Simulation summary

* monoclinic ZrO2 (space group P21/c), Hg on Zr's site, in its lowest form at each charge: DD-r²SCAN (remark: not checked against measurements) relaxation volume (charge -2, Fermi level at the valence band top) 10.2 Å³, relaxation volume (charge -2, Fermi level at the conduction band bottom) 9.6 Å³, slope of the formation energy with tensile biaxial strain in the (001) plane (charge -2, Fermi level at the valence band top) -234 meV/%, slope of the formation energy with tensile strain under uniaxial stress along [100] (charge -2, Fermi level at the valence band top) -118 meV/%
* HfZrO4 (space group Pc), interstitial H, an ordered alloy, in the lowest form on its migration path: r²SCAN (remark: a rival form or path lies close; not checked against measurements) relaxation volume (charge +1, Fermi level at the valence band top) 1.7 Å³, relaxation volume (charge +1, Fermi level at the conduction band bottom) 3.8 Å³